DFT results

According to r²SCAN, the FeYGe(100) surface (space group I4/mmm, #139) (8.0 Å film) has a net magnetization of 0.60 Bohr magnetons per atom.

According to r²SCAN, MoTi₂C₃ (space group Pnma, #62) has a lattice parameter along the a axis of 6.128 Å, a b of 4.326 Å and a c lattice constant of 9.187 Å.

In the lab, La2W3O12 (C2/c) shows a formation enthalpy of -4540 kJ/mol. At the r²SCAN level, lanthanum(III) tungstate (La₂W₃O₁₂) (space group C2/c, #15) shows a formation energy per atom of -2.88 eV atom⁻¹.

According to rev-vdW-DF2, neutral Pd on the Pt site (site 4 of 4) in Pd₂Pt₉Sb (space group P4/mmm, #123) (24-atom cell) has a density of electronic states g(E) within roughly 0.4 eV on either side of the Fermi level of 1.203 states/eV per atom.